First-principles data

We ran r2SCAN+rVV10 on the reaction C2H2(g) → C2H2* (addition to dangling bonds; one C atom bonds to the bare site) at a bare Si atom at a step's edge on otherwise hydrogen-covered (000$\bar{1}$) face of 4H-SiC with bilayer steps (H adsorbed on a neighbouring Si atom, 2.62 nm² slab cell) and found that its d(C-Si) of the new bond, product is 1.91 Å.